First-principles data

SevenNet-0 (machine-learned potential) run on Cs2NaYbF6 in Fm-3m finished: lowest zone-center optical phonon frequency (negative if imaginary) = 18.44 1/cm